First-principles data

compound & space group & case & method & remark & result \\
\hline
SnTi$_{5}$ & Cmmm & - & DFT (PBEsol) & - & electron-phonon mass enhancement parameter λ 0.426; electronic MFP λ$_{e}$ (T = 300 K) 2.290 nm \\
AlCuGaZr & Pmmm & - & DFT (PBEsol) & - & incompressibility 123 GPa \\
Al$_{2}$FeIr$_{2}$PdTi$_{2}$ & P$\bar{4}$m2 & - & DFT (PBEsol) & - & calculated bandgap energy 0.00 eV \\
Ag$_{5}$Zn & P4/mmm & - & DFT-LDA & - & lowest zone-center optical phonon frequency (negative if imaginary) 71.54 cm⁻¹ \\
IrSeF & R3m & - & HSE06+D3 & - & length of lattice vector a 3.457 Å; unit-cell edge length c 15.09 Å; volumetric mass density 9.257 g/cm³; average distance from each atom to its closest neighbor 2.316 Å; mean Se–neighbor distance (3 nearest neighbors) 2.357 Å \\
alpha-silver gallium oxide & - & - & MACE-MPA-0 (machine-learned potential) & - & maximum zone-centre phonon frequency ω$_{max}$ of the modelled cell 603.0 cm⁻¹ \\
Cl$_{4}$CsGeRb & I4mm & +2% [110] uniaxial strain & GLLB-SC & - & calculated bandgap energy 2.78 eV \\
Al$_{5}$As$_{5}$GaN & P3m1 & - & DFT (PBEsol) & without LO-TO splitting & highest Γ-point phonon frequency 700 cm⁻¹ \\
K & Im-3m & -1% biaxial strain in the (001) plane & r2SCAN meta-GGA & - & basal-plane resistivity scaling figure of merit (ρ$_{0λ}$) 22.84 10⁻¹⁶ Ω m²; ρ$_{0λ}$ along c 22.89 10⁻¹⁶ Ω m²; elastic strain energy 0.177 meV per atom; direction-averaged in-plane stress σ$_{ip}$ (positive for tension) -0.029 GPa \\
B$_{6}$Mo$_{2}$Ti$_{3}$W & C2 & - & DFT (PBEsol) & - & V/N 10.1 Å^3/atom \\
Cl$_{2}$Pb$_{2}$Te & C2/m & - & r2SCAN+rVV10 & - & length of lattice vector a 7.761 Å; lattice parameter b 4.484 Å; unit-cell edge length c 9.498 Å; volumetric mass density 6.400 g/cm³; average distance from each atom to its closest neighbor 2.984 Å; mean Cl–neighbor distance (3 nearest neighbors) 2.921 Å \\
MoV$_{4}$ & R$\bar{3}$m & P = 12 GPa & DFT (PBEsol) & without LO-TO splitting & highest Γ-point phonon frequency 291 cm⁻¹ \\
ClI$_{2}$Lu & P2$_{1}$/m & - & r2SCAN+D3(BJ) & doubtful & electron effective mass m* 0.85 m_0 \\
Ga$_{3}$LaPd$_{2}$ & P6/mmm & - & DFT (PBEsol) & - & ρ(300 K) 18.6 μΩ cm \\
Pb$_{4}$S$_{4}$SeSn & R$\bar{3}$m & under biaxial strain of -1% in the (0001) plane & HISS & - & V/N 26.2 Å^3/atom \\
BiF$_{8}$MgSb & Cm & - & rVV10 & - & V/N 14.4 Å^3/atom \\
AgGaSe$_{4}$Sn & I$\bar{4}$ & - & HISS & - & calculated minimum direct band gap 2.228 eV \\
Nb2RuNi & P4/mmm & - & HISS & - & V/N 14.6 Å^3/atom \\
Ba$_{2}$Ga$_{4}$InMgZn$_{2}$ & C222 & - & PBEsol+D3(BJ) & doubtful & density of states within about 0.2 eV of the Fermi energy 0.422 states/eV per atom \\
Cs4Li4PoTe3 & I4mm & - & r2SCAN meta-GGA & - & electron effective mass m* 0.37 m_0 \\
AuNi$_{2}$Pb & Fm$\bar{3}$m & - & r2SCAN meta-GGA & without LO-TO splitting & highest Γ-point phonon frequency 170 cm⁻¹ \\
CdCl$_{2}$I$_{4}$IrRb & C2 & - & PET-MAD-S 1.6 (machine-learned potential) & - & elastic-constant Debye temperature T$_{D}$ 108.2 K \\
CdLiNaO$_{4}$Ti & I$\bar{4}$ & under biaxial strain of -3% in the (001) plane & DFT (PBEsol) & - & V/N 13.1 Å^3/atom \\
Cd$_{3}$Mg$_{2}$Se$_{5}$ & R3m & strained +1.2% in shear between [1$\bar{1}$00] and [11$\bar{2}$0] & DFT (PBEsol) & - & elastic strain energy 0.218 meV per atom; tangential stress 0.212 GPa \\